DFT results

Calculations on solid In(C9H11F6N2O)(Me)2 (C9H11F6N2O has SMILES CN(C)CCN=C(C=C([O-])C(F)(F)F)C(F)(F)F) (molecular crystal, space group P21/c, 4 formula units per primitive cell, an ordered model of a disordered crystal) with r2SCAN-D4//rev-vdW-DF2 (remark: the same calculation in rev-vdW-DF2 missed its lab check on differences between like compounds; melting and decomposition are ignored; this method overstates metal-organics' vapor pressures, on average over tenfold) yield a log10 of the vapor pressure in Pa (25 °C) of -0.2, a log10 of the vapor pressure in Pa (50 °C) of 1.1, a log10 of the vapor pressure in Pa (100 °C) of 3.3, a log10 of the vapor pressure in Pa (150 °C) of 4.9 and a sublimation temperature at a vapor pressure of 1 Torr of 344 K. With r2SCAN+rVV10, we obtain for the reaction OH(surface) + HCl(g) → Cl(surface) + H2O(g) on rearranged variant of OH/a-InGaZnO4 after 5.2 Cl-for-OH substitutions per nm² (1.16 nm² cell) (remark: not checked against measurements; a rebuilt layer, which a real surface needn't reach; one patch of a glass that a learned potential made) a mean reaction energy (from zero up to this coverage) of -0.52 eV and a mean reaction energy (from 3.4 per nm² up to this coverage) of -0.25 eV. Calculations on wurtzite AlN containing 16.7 at.% yttrium relative to total cations ((0001) film at +2% biaxial strain, one quasi-random Al40Y8N48 cell) with r²SCAN (remark: not checked against measurements) yield a lattice constant a of 3.293 Å and a lattice constant c of 5.001 Å. With PBE0-D3(BJ)//ωB97X-D3(BJ), we obtain for the gas-phase dissociative ionization e⁻ + HfCpMe3 → HfMe3⁺ + Cp + 2 e⁻ (remark: not checked against measurements) a thermochemical threshold energy at 0 K of 10.75 eV. Calculations on gaseous In(CH2Ph)Cl (name: (benzyl)chloroindium) with ωB97M-V//ωB97X-D3(BJ) (remark: not checked against measurements) yield an adiabatic electron affinity of 2.42 eV. Calculations on the ligand transfer F* + Si(CH3)4 → CH3* + SiF(CH3)3, which hands CH3 to a top Al atom (originally bonded to 5 F) on amorphous AlF3 (1.39 nm² cell) with rev-vdW-DF2//r2SCAN+rVV10 (remark: r2SCAN+rVV10 missed its lab check on barriers; a lower path may exist; one site of one small amorphous model) yield an activation barrier (from the adsorbed state) of 1.86 eV, a transition-state energy (relative to the separated reactants) of 1.30 eV and a reverse barrier (from the adsorbed products) of 1.35 eV. Calculations on the breaking of the Hf-O bond in a cluster model of HfO2, Hf(OH)3-OHf(OH)3, on reaction with OH⁻ in the aqueous phase (2 further explicit waters, etchant at 1 mol/L, hydrolysis) with ωB97M-V/SMD//B3LYP-D4 (remark: this method missed its lab check; the metal has fewer neighbors than in many solids, so may react far more easily than its film; the metal may hold too few waters; ωB97M-V's barriers on metals are below measured ones; forms with a further bridge, which can be much lower, were left out) yield a Gibbs energy barrier at 25 °C (largest rise from the reactants or any minimum reached first) of 57.2 kJ/mol and a log10 of the Eyring rate per bond in s⁻¹ (25 °C, 1 mol/L of etchant) of 2.8. Calculations on splitting off of C from adsorbed CNH, leaving adsorbed NH, on Si-terminated tetragonal MoSi2(112) with rev-vdW-DF2 (remark: not checked against measurements; the surface itself rearranges) yield a reaction energy (each species adsorbed separately) of -0.25 eV. With PBEsol on rescaled r2SCAN geometries (VASP), we obtain for substitutional Te on the Ge site at the (111) intrinsic stacking fault in Ge (Fd-3m, no. 227) (charge 0) (remark: not checked against measurements; the reference site may not be converged; the charge may not stay on the guest; a lower structure may be missing) a segregation energy (on the site nearest the fault plane, negative if bound) of -0.314 eV. Calculations on the reaction [C2H5S]* + HfCp(NMe2)3 → NMe2* + [C2H5S]Hf(C5H5)(NMe2)2 (HfCp(NMe2)3 = (cyclopentadienyl)tris(dimethylamido)hafnium) at a full inhibitor layer of ethanethiol (bound by EtSH + OH* → C2H5S* + H2O; 3.3 per nm²) on a-HfO2 slab with 6.7 surface OH per nm² (1.19 nm² cell) with optB88-vdW//r2SCAN+rVV10 (remark: not checked against measurements; one patch of a glass that a learned potential made) yield a reaction energy (from the separated reactants to the adsorbed products) of -0.74 eV. Calculations on NO* → N* + O* on the Si-terminated (011) facet of RhSi (MnP structure type, axes b < a < c) with rev-vdW-DF2 yield a N-O distance in the transition state (breaking bond) of 1.88 Å, a magnitude of the transition state's imaginary frequency (rigid slab) of 349 cm-1, a net Bader charge on the adsorbate in the transition state of -1.97 e and a zero-point correction to the forward barrier of -0.04 eV. Calculations on an ordered monolayer of the carboxylic acid C12H24O3 (R-COOH → RCOO* + ½ H2, R = 11-hydroxyundecyl) on (0001) face of bare ruthenium (5.29 molecules per nm², 1 per cell) with rev-vdW-DF2 yield a number of gauche bonds in the tails of 0 per cell, a mean number of bonds to the surface of 2 per molecule and a mean bond length from the molecule's O to the surface's Ru of 2.10 Å. With DD-r2SCAN, we obtain for aluminum-site chromium (Cr_Al) in sapphire (Al2O3) (net spin 4 μB at charge -1 and 5 μB at charge -2) (remark: such values missed their lab check) a relaxation energy (charge -1, from the geometry of charge -2) of 1.86 eV, a Huang Rhys factor (charge -1, from the geometry of charge -2) of 41, an effective phonon energy (charge -1, along the -1/-2 configuration coordinate) of 39 meV, a relaxation energy (charge -2, from the geometry of charge -1) of 1.82 eV, a Huang Rhys factor (charge -2, from the geometry of charge -1) of 49 and an effective phonon energy (charge -2, along the -1/-2 configuration coordinate) of 32 meV. With rev-vdW-DF2, we obtain for an ordered monolayer of the carboxylic acid C7H6O2 (R-COOH → RCOO* + ½ H2, R = phenyl) on (0001) face of bare cobalt (3.81 molecules per nm², 2 per cell) (remark: this kind of calculation missed its lab check) a monolayer thickness (from the uncoated surface's top atom to the molecules', not counting H) of 6.8 Å. Calculations on wurtzite AlN containing 33.3 at.% yttrium relative to total cations ((0001) film at +3% biaxial strain, one quasi-random Al32Y16N48 cell) with r2SCAN+rVV10 yield a volume per cation site of 25.74 Å³, a c/a ratio of 1.452, a mean internal parameter u of 0.4080 and a mean in-plane stress (positive if tensile) of 7.3 GPa. Calculations on the CH3O adlayer on the Ni/Si-terminated NiSi(010) surface (b < a < c) (1.16 nm² cell) with rev-vdW-DF2 (remark: not checked against measurements; the surface itself rearranges; at best metastable in rev-vdW-DF2; may be far too high, as forms that rebuild the surface were set aside) yield a mean formation energy per adsorbate (11.3 per nm², against CH4(g), H2O(g) and H2(g)) of 0.60 eV and a mean formation energy per adsorbate (12.1 per nm², against CH4(g), H2O(g) and H2(g)) of 0.88 eV.